At the RPBE on rescaled rev-vdW-DF2 geometries level, Sb in place of one Ti atom 3.8 Å below the Si/Ti-terminated Ti5Si3(0001) surface (remark: the same calculation in rev-vdW-DF2 missed its lab check on pure metals) shows a reaction energy of Sb-for-Ti substitution by SbH3 gas, with 3/2 H2(g) and solid Ti as by-products of 2.17 eV.

According to HSE06 hybrid DFT, S_i diffusion in cubic CaF2 (path: the lowest for long-range travel, charge +2) (remark: not checked against measurements) has a migration energy barrier of 1.11 eV.